Computed values

Sc4Ge2O in I4/mmm / r2SCAN+rVV10 / formation energy -1.56 eV/atom
Mg3Ag3Zn2 in Immm / DFT-PBEsol / formation energy -0.17 eV/atom
ordered Ta0.2Nb0.8N in Cm / MACE-MPA-0 (machine-learned potential) / formation energy -1.09 eV/atom
Ca3Lu4O9 in R3 / BLYP (remark: doubtful: it includes the strain energy of another functional's geometry) / formation energy -3.43 eV/atom
Sr2Ag2ZrS5 in C2/m / DFT-PBEsol / formation energy -1.39 eV/atom
Hf2Zr2Zn2In5 in Pm / SOGGA11 / formation energy -0.27 eV/atom
Bi2GeO5 in Cmc2_1 / SCAN (remark: doubtful: it includes the strain energy of another functional's geometry) / formation energy -1.50 eV/atom
SnHfSi2O7 in C2 / DFT-r2SCAN / formation energy -2.87 eV/atom
Mg4Pt2PdAu in R-3m / DFT-r2SCAN / formation energy -0.78 eV/atom
BaGaAlTe4 in P4/nbm / DFT-r2SCAN / formation energy -1.02 eV/atom
Sn2SiSeS3 in Cm / PET-OMAD-S (machine-learned potential) / formation energy -0.49 eV/atom
LaC8 in P6/mmm / DFT-r2SCAN / formation energy -0.18 eV/atom
LaYPt4Ni6 in Immm / DFT-PBEsol / formation energy -0.49 eV/atom
Pd2Au4InSn7 in P1 / PET-OMAD-S (machine-learned potential) / formation energy -0.28 eV/atom
Hf3Zr3B3N2 in Cm / AM05 (remark: doubtful: it includes the strain energy of another functional's geometry) / formation energy -0.99 eV/atom
AgAu3In4Sn4 in P-43m / DFT-r2SCAN / formation energy -0.14 eV/atom